Computed values

Calculations on Ag2UCl6 (P-3) with r2SCAN+rVV10 yield a shear modulus of elasticity of 11 GPa and a Young's modulus of 32 GPa.

Calculations on cubic perovskite barium metasilicate with r²SCAN yield a shear modulus of elasticity of 138 GPa and a Young's modulus of 338 GPa.

Calculations on tetragonal Pd2ScSi2 (I4/mmm) with r²SCAN yield a shear modulus of elasticity of 46 GPa and a Young's modulus of 125 GPa.

Calculations on tetragonal ZrLaSb (P4/nmm) with r2SCAN+rVV10 yield a shear modulus of elasticity of 38 GPa and a Young's modulus of 97 GPa.

Calculations on orthorhombic PbRb4O3 (Pbca) with r2SCAN+rVV10 yield a shear modulus of elasticity of 12 GPa and a Young's modulus of 30 GPa.

Calculations on tetragonal Ni4ZrSi2 (P4_2/mnm) (spin-unpolarized) with r²SCAN yield a shear modulus of elasticity of 92 GPa and a Young's modulus of 238 GPa.

Calculations on orthorhombic Fe2AcTbO6 (Pmc2_1) with r2SCAN+U yield a shear modulus of elasticity of 85 GPa and a Young's modulus of 221 GPa.

With GGA-PBE, we obtain for orthorhombic Cr2Pr2Si4C (Cmmm) a shear modulus of elasticity of 86.3 GPa and a Young's modulus of 211 GPa.

Calculations on orthorhombic GaPd3 (Pnma) with GGA-PBE yield a shear modulus of elasticity of 36.3 GPa and a Young's modulus of 101 GPa.

With r²SCAN, we obtain for monoclinic ZnAlO5P (C2/m) a shear modulus of elasticity of 54 GPa and a Young's modulus of 136 GPa.

Calculations on Be5B2 (I41/amd) with GGA-PBE yield a shear modulus of elasticity of 153 GPa and a Young's modulus of 345 GPa.

Calculations on rhombohedral Ag2Pd15Ba2 (R-3m) with r²SCAN yield a shear modulus of elasticity of 42 GPa and a Young's modulus of 113 GPa.

With GGA-PBE, we obtain for orthorhombic indium oxide fluoride (Fddd) a shear modulus of elasticity of 56 GPa and a Young's modulus of 148 GPa.

Calculations on orthorhombic PtIrCaB2 (F222) with r²SCAN yield a shear modulus of elasticity of 53 GPa and a Young's modulus of 144 GPa.

Calculations on KCmPd6 (Fm-3m) with r²SCAN yield a shear modulus of elasticity of 33 GPa and a Young's modulus of 90 GPa.

Calculations on orthorhombic AuRbS (Pnma) with r2SCAN+rVV10 yield a shear modulus of elasticity of 5 GPa and a Young's modulus of 13 GPa.